NbN [Fm-3m], in uniaxial strain normal to (100), lateral lattice held / r²SCAN (remark: in r2SCAN the structure is unstable, or nearly so, even before it's strained) / true tensile stress (at 1.2% tensile strain): 7.66 GPa / true tensile stress (at 3% tensile strain): 16.8 GPa / true tensile stress (at 6% tensile strain): 27.1 GPa / true tensile stress (at 9% tensile strain): 32.4 GPa / true tensile stress (at 12% tensile strain): 34.9 GPa / true tensile stress (at 15% tensile strain): 35.2 GPa
RuSi [Pm-3m], under a constant hydrostatic pressure of 4 GPa, in tension along [111], other stresses relaxed, stress and strain counted from the hydrostatic state / PBEsol (remark: past the first instability in r2SCAN) / true tensile stress (at 10% tensile strain): 18.3 GPa / true tensile stress (at 12.5% tensile strain): 20.6 GPa / true tensile stress (at 15% tensile strain): 22.1 GPa / true tensile stress (at 17.5% tensile strain): 23.0 GPa / true tensile stress (at 20% tensile strain): 23.5 GPa / true tensile stress (at 22.5% tensile strain): 23.7 GPa
W [Im-3m, cubic], ordered alloy with copper at a site fraction x = 1/16 on the tungsten sublattice, W$_{15}$Cu cell in Pm-3m, no net charge, uniaxial-stress tension in [100], other stress components zero / RPBE / true tensile stress (at 15% tensile strain): 21.3 GPa / true tensile stress (at 17.5% tensile strain): 19.1 GPa
hexagonal Co [P6$_3$/mmc, hexagonal], under uniaxial tension along [10-10], all other stress components relaxed / PBEsol (remark: past the first instability in PBEsol) / true tensile stress (at 27.5% tensile strain): 31.0 GPa / true tensile stress (at 30% tensile strain): 29.7 GPa
Ru [P63/mmc], ordered alloy with S on 1 of 16 Ru sites, neutral Ru15S cell of symmetry Pm, in tension along [0001], other stresses relaxed / PBEsol (remark: the cell distorts with no load, and only one orientation of that was followed) / true tensile stress (at 1% tensile strain): 4.55 GPa / true tensile stress (at 2.5% tensile strain): 11.1 GPa / true tensile stress (at 5% tensile strain): 20.8 GPa / true tensile stress (at 7.5% tensile strain): 28.3 GPa / true tensile stress (at 8.8% tensile strain): 30.5 GPa / true tensile stress (at 9.4% tensile strain): 31.2 GPa
Mo [Im-3m, cubic], ordered alloy with tantalum at a site fraction x = 1/16 on the molybdenum sublattice, Mo$_{15}$Ta cell in Pm-3m, no net charge, uniaxial-stress tension in [100], other stress components zero / RPBE / true tensile stress (at 1% tensile strain): 3.55 GPa / true tensile stress (at 2.5% tensile strain): 8.39 GPa / true tensile stress (at 5% tensile strain): 15.6 GPa / true tensile stress (at 7.5% tensile strain): 21.5 GPa / true tensile stress (at 10% tensile strain): 25.5 GPa / true tensile stress (at 12.5% tensile strain): 27.1 GPa
TiN [Fm-3m, cubic], ordered alloy with silicon at a site fraction x = 1/8 on the titanium sublattice, neutral Ti7SiN8 cell of symmetry Fm-3m, in tension along [100], other stresses relaxed / r²SCAN / true tensile stress (at 13.8% tensile strain): 33.6 GPa
cubic CoAl [Pm-3m, cubic], uniaxial strain ⊥ (100), zero transverse strain / RPBE (remark: past the first instability in r2SCAN) / true tensile stress (at 66% tensile strain): 33.3 GPa